First-principles data

Crystal  Space group  Case  Theory  A_iso(¹³C) [MHz]  b(¹³C) (where A∥ = a + 2b) [MHz]  ∫(ρ↑ − ρ↓) dV over the atom's Voronoi cell [electrons]
carbon  Fd-3m, #227  beryllium-tin pair (BeC–SnC), charge +1, spin 1/2, about Cs symmetry, nucleus: C with 4 C at 1.53 to 1.55 Å, 2.36 Å from the atom with the most spin, mean of 2 alike  DD-PBE0 on HSE06 geometries  8.28  2.65  0.018
3C-carborundum  F-43m, #216  phosphorus-vacancy pair (PSi–VC), 3C polytype, charge +2, spin 1/2, about C3v symmetry, nucleus: C with 4 Si at 1.84 to 1.91 Å, 4.87 Å from the atom with the most spin, mean of 3 alike  DD-PBE0 on HSE06 geometries  8.73  3.40  0.031